DFT results

At the PBE0-D3(BJ)//ωB97X-D3(BJ) level, gaseous NH3 (name: ammonia) shows a vertical ionization energy of 10.77 eV and an adiabatic ionization energy of 10.02 eV.
At the B2GP-PLYP-D3(BJ)//ωB97X-D3(BJ) level, non-resonant production of the fragment ion pair La⁺ + OH⁻ by electron impact on gaseous La(OH) (remark: not checked against measurements; an atom's spin-orbit lowering may be too small) shows a thermochemical threshold energy at 0 K of 9.26 eV.
At the optB88-vdW//rev-vdW-DF2 level, the reaction Ti(N(CH3)2)2(NH3)* → Ti(N(CH3)2)2(NH2)* + H* on N/Ti-terminated TiN(100) (remark: this method puts whole depositions too far uphill) shows a reaction energy (each species adsorbed separately) of -0.36 eV.
At the HSE06 on r2SCAN geometries level, a Ga atom (bonded to 4 O; 3.33 Å from the defect) at interstitial H (charge -1; as H on metal; nearest metals Ga at 1.5 Å, Ga at 2.5 Å, Zn at 2.8 Å, Ga at 3.3 Å and Ga at 3.4 Å) in a-InGaZnO4 at a low density of 5.53 g/cm³ (remark: such values missed their lab check; a learned potential made the glass; usually not the lowest form at this charge; includes a lasting rearrangement of the glass) shows a quadrupole coupling C_Q of ⁷¹Ga of 15.4 MHz.
At the r2SCAN+rVV10//rev-vdW-DF2 level, the reaction Ir(C2H4)2Cp(g) + 1/2 [Al(N(CH3)2)3]2(g) → IrAl(s) + 2/3 CpH(g) + 3 CH3NCH2(g) + 8/3 C2H4(g) + 1/3 CH4(g) (remark: this method missed its lab check, putting depositions too far uphill) shows an electronic reaction energy of 3.31 eV, a reaction free energy with each gas at 1 bar (200 °C) of -1.21 eV, a reaction free energy with each gas at 1 bar (300 °C) of -2.06 eV and a reaction free energy with each gas at 1 bar (400 °C) of -2.90 eV.
According to B3LYP-D4/C-PCM, the first activated complex in the rupture of the In–P linkage of In(OH)2(H2O)-PH2 (cluster representing InP) by H2O with the participation of NH3 in the aqueous phase (3 further explicit waters, etchant at 1 mol/L, hydrolysis; at this point: H transfer) has a In-P distance (bond to the leaving group) of 2.632 Å and a magnitude of the imaginary frequency of 948 cm-1.
According to ωB97M-V//r2SCAN+rVV10, the reaction Hf* + 4 Cl* + 2 HNMe2(g) → Hf vacancy + HfCl2(NMe2)2(g) + 2 HCl(g) at a top Hf atom (originally bonded to 4 O and 3 Cl) on m-HfO2(-111) chlorinated to 9.2 Cl per nm² (1.31 nm^2 surface supercell) (remark: r2SCAN+rVV10 missed its lab check on which materials etch; includes the strain of a crowded layer; may include a rearrangement of the surface) has an overall reaction energy per atom removed of 3.39 eV.
According to r2SCAN+rVV10//rev-vdW-DF2, AlH2(hfac) on Cu(111) (hfac: hexafluoroacetylacetonate) (remark: the same calculation in rev-vdW-DF2 missed its lab check; a bond is so stretched that an adsorbate may be little more than its pieces) has an adsorption energy (negative if bound) of -1.90 eV and a formation energy (against Al(s), H2O(g), CH4(g), HF(g) and H2(g)) of 7.68 eV.
At the RPBE-D3//r2SCAN+rVV10 level, TaBr5 on hydroxylated α-Al2O3(0001) with 15.3 bridging OH per nm² (molecular adsorption, coverage 0.73 nm⁻²) (remark: not checked against measurements; at best metastable, as a reacted form is lower in r2SCAN+rVV10; a bond of the surface opens) shows an adsorption energy (negative if bound) of -1.16 eV.
According to r2SCAN+rVV10, the reaction Cl* + H* → HCl(g) (recombinative desorption) at the two atoms of one dimer (Si-Cl and Si-H) on otherwise H-covered 2×1 Si(001) under an in-plane strain of +1.5% (periodic surface cell, 2.44 nm²) (remark: not checked against measurements; a bare dimer is flat rather than buckled in some state; on this stretched face a flat dimer may be lower) has a reaction energy (to the separated products) of 3.06 eV.
At the PBEsol on HSE06 geometries level, interstitial C in alpha-quartz SiO2 (P3221) (charge -1, spin 1/2, about C1 symmetry, nucleus: O with 2 Si at 1.62 to 1.63 Å, 2.76 Å from the atom with the most spin) shows an isotropic ¹⁷O hyperfine coupling a of -4.54 MHz, an axial ¹⁷O hyperfine coupling b (A∥ = a + 2b) of -2.43 MHz, a quadrupole coupling eQVzz/h of ¹⁷O of -4.78 MHz and a net spin on the atom (in its Voronoi cell) of 0.015 electrons.
According to HSE06 on r2SCAN geometries, an O atom (bonded to 1 In and 2 Ga at 1.83 to 2.16 Å) in amorphous phase of In-Ga-Zn-O with 1:2:1 cation stoichiometry (pristine, quenched model 3) (remark: such values missed their lab check; a learned potential made the glass) has a quadrupole coupling C_Q of ¹⁷O of 5.49 MHz.
At the rev-vdW-DF2 level, the reaction IrCp(CO)2(g) + 23/2 O3(g) → Ir(s) + 5 CO2(g) + 2 CO(g) + H2(g) + 23/2 O2(g) + 3/2 H2O(g) (remark: this method missed its lab check, putting depositions too far uphill) shows an electronic reaction energy of -37.90 eV, a reaction free energy with each gas at 1 bar (200 °C) of -43.64 eV, a reaction free energy with each gas at 1 bar (300 °C) of -44.83 eV and a reaction free energy with each gas at 1 bar (400 °C) of -46.00 eV.
At the rev-vdW-DF2 level, CH3C(CH3)NCH adsorbed on Ni/Si-terminated NiSi(111) shows a net Bader charge on the adsorbate of -1.34 e, a work function change on adsorption (one adsorbate per 1.16 nm²) of -1.31 eV and a highest harmonic wavenumber of the adsorbate of 3044 cm-1.
According to HSE06 on r2SCAN+rVV10 geometries, polar orthorhombic (Pca21) HfO2 with Yb on 6.25% of the cation sites and compensating vacancies on 1.56% of the O sites (stress-free, one quasi-random Hf30Yb2O63 cell, lowest unconstrained path found for polarization reversal in 32 formula units) (remark: 4f levels left out) has a theoretical band gap (at the transition state) of 4.9 eV.
According to r2SCAN + T-matrix and Boltzmann transport, a Si_Ga center in β-Ga2O3 (C2/m, No. 12) (Ga_tet site, +1 charge state, n_def = 1×10²⁰ cm⁻³, scattering by free carriers not included) (remark: this method missed its lab check on dopants that give free carriers; the defect's scattering is probably a little low) has a mean phonon-defect scattering rate (1.5 THz) of 1.4 ns⁻¹, a mean phonon-defect scattering rate (2 THz) of 10 ns⁻¹, a mean phonon-defect scattering rate (3 THz) of 48 ns⁻¹, a mean phonon-defect scattering rate (4 THz) of 59 ns⁻¹ and a mean phonon-defect scattering rate (6 THz) of 65 ns⁻¹.
According to HSE06, V_Si near the fully strained Si0.75Ge0.25/Si(001) heterointerface (2.1 Å from interface 1 on the Si0.75Ge0.25 side, site with 4 Si neighbors) (remark: one site in one model; a nearby site is lower; a lower state of another sort isn't counted; this method missed its lab check) has a vertical level above valence band of Si0.75Ge0.25 (charge 0 to -1) of 0.73 eV, a relaxation energy after the vertical transition (charge 0 to -1) of 0.19 eV, a vertical level above valence band of Si0.75Ge0.25 (charge -1 to 0) of 0.38 eV, a relaxation energy after the vertical transition (charge -1 to 0) of 0.17 eV and a mass-weighted displacement ΔQ between the charge states (0/-1) of 2.8 amu^½ Å.
According to r2SCAN+rVV10 with HSE06 band edges, a Si_Se center in GeAsSe (Pnna, No. 52) (remark: such peaks were too low in GaN) has an emission peak if radiative (electron capture at charge +2) of 0.93 eV.
At the PBE0-D3(BJ) level, gaseous BiMe2(SH) shows a dipole moment of 2.46 D, a HOMO energy of -6.80 eV, a theoretical HOMO-LUMO gap of 5.77 eV, a zero-point energy of 211.6 kJ/mol, a standard entropy at 298 K of 387 J/(mol K) and a harmonic wavenumber of the strongest infrared band of 483 cm-1.
According to B2GP-PLYP-D3(BJ)//ωB97X-D3(BJ), Br atom loss from gaseous ZrCl2Br2 to form ZrCl2Br (remark: not checked against measurements) has a bond dissociation energy at 0 K of 4.31 eV.
According to r2SCAN-D4//ωB97X-D3(BJ), the CHClBr⁺ + Cl + 2e⁻ channel in electron ionization of gaseous CHCl2Br has a thermochemical threshold energy at 0 K of 11.22 eV.
At the CCSD(T)//ωB97X-D3(BJ) level, F atom loss from gaseous HfF(OH)2 to form Hf(OH)2 (remark: not checked against measurements) shows a bond dissociation energy at 0 K of 6.56 eV.
According to harmonic transition-state theory on rev-vdW-DF2, the reaction AlH3(N(CH3)3)* → AlH3* + N(CH3)3* on Al/Ni-terminated NiAl(110) precovered with 22.4 Ni per nm² (cell cross-section 0.94 nm^2) (remark: this method missed its lab check on clean surfaces' barriers; a bond is so stretched that an adsorbate may be little more than its pieces; an adsorbed state may be short-lived; it may split as it lands; the barrier may be far too high, as the path may not begin at the reactant's lowest pose; only an estimate, as no saddle converged; may be too fast, as any rise to the separated fragments isn't counted) has a log10 of the forward rate constant in s⁻¹ (200 °C) of 2.6, a log10 of the forward rate constant in s⁻¹ (300 °C) of 4.5 and a log10 of the forward rate constant in s⁻¹ (400 °C) of 5.8.
According to r2SCAN+rVV10, initially bare Ni(100), after adsorbing 16.7 S per nm² (0.96 nm² cell) (remark: a rebuilt layer, which a real surface needn't reach; its electronic state is in doubt; this method missed its lab check on level shifts) has a work function of 5.29 eV and a change in work function from the unmodified surface of 0.24 eV.
At the transition-state theory on r2SCAN+rVV10 level, a single Cu adatom on Mo(110) with Bi in a quarter of its top layer (remark: not checked against measurements; the added element's arrangement is assumed; the prefactor is assumed, and may be tenfold off) shows a rate per path of exchange with a surface atom (25 °C) of 5.9e-08 s⁻¹, a rate per path of exchange with a surface atom (100 °C) of 0.00067 s⁻¹, a rate per path of exchange with a surface atom (250 °C) of 28 s⁻¹ and a rate per path of exchange with a surface atom (400 °C) of 10000 s⁻¹.
At the rev-vdW-DF2//r2SCAN+rVV10 level, the removal of one surface atom as Ti(g) on rearranged form of bare C54-TiSi2(001), after adsorbing 7.7 H per nm² (1.57 nm^2 surface supercell) (remark: not checked against measurements; a rebuilt layer, which a real surface needn't reach; an upper bound) shows a removal energy (at the easiest site found, with any ligands taken from the surface) of 7.69 eV.
According to LAK + Landauer transport, the (21-33) twin boundary in hcp Re (remark: the same calculation in r2SCAN missed its lab check) has a specific resistance of 1.15 fΩ m², a mean electron reflection probability of 56.8 % and a Landauer conductance per area of 0.4941 ×10¹⁵ S/m².
At the LDA level, the noncentrosymmetric orthorhombic Pca2₁ polymorph of Hf0.5Zr0.5O2 ((001) thin film under +2% epitaxial strain, equal biaxial, one Hf16Zr16O64 SQS supercell, single-domain, Cartesian 1 along the longest lattice vector of the polar cell, 3 along +P with fluorite as the zero of polarization) (remark: not checked against measurements) shows an elastic constant C44 of 88 GPa, an elastic constant C55 of 84 GPa and an elastic constant C66 of 118 GPa.
According to transition-state theory on r2SCAN+rVV10, the reaction Hf(NMe2)4 → Hf(NMe2)3* + NMe2* (Hf(NMe2)4 = tetrakis(dimethylamido)hafnium) at a full inhibitor layer of ethanethiol (bound by EtSH → C2H5S* + ½ H2; 6.1 per nm²), less one molecule per cell, on bare W(110) slab (cell footprint 1.48 nm², gas pressure set to 10 Pa) (remark: not checked against measurements; an unconfirmed saddle; the product can fall back, so it assumes a further step that takes 1 s; with estimated vibrations) has a log10 of the net rate per site in s⁻¹, ignoring competing reactions (150 °C) of -25.5, a log10 of the net rate per site in s⁻¹, ignoring competing reactions (250 °C) of -24.4 and a log10 of the net rate per site in s⁻¹, ignoring competing reactions (350 °C) of -23.6.
At the PBEsol ΔSCF on r2SCAN geometries level, an Au_Hf center in ordered Hf0.5Zr0.5O2 (Pc, No. 7) (polar orthorhombic phase, Hf and Zr in alternate (001) planes, charge +1, atom: Au with 6 O at 2.00 to 2.09 Å, part of the defect) (remark: such values missed their lab check, which had only other elements; the frozen core may make Au's shifts too large; less sure, as charge may have moved towards the hole) shows a core-level Au 4f binding-energy shift (relative to Au on Hf's site at charge -3) of 4.21 eV.
According to PBEsol on r2SCAN geometries, glide on (111) with slip vector 1/2[1-10] in AlAs (aluminum arsenide) (F-43m, No. 216) (glide-type plane, not shuffle) (remark: not checked against measurements) has a unstable stacking fault energy (also relaxed sideways) of 1296 mJ/m².
At the r2SCAN+rVV10 level, wurtzite AlN with Lu on 8.33% of the cation sites ((0001) film at +3% biaxial strain, one quasi-random Al44Lu4N48 cell, single domain) shows a clamped-ion piezoelectric constant e33 of -0.28 C/m², an internal-strain part of the piezoelectric constant e33 of 2.67 C/m² and a clamped-ion elastic constant C33 of 392 GPa.